* rhombohedral AgLaSeTe (No. 160): PBE+D3(BJ) (remark: doubtful: the cell's symmetry or starting geometry may have kept it from a lower structure) volume 27 Å³/atom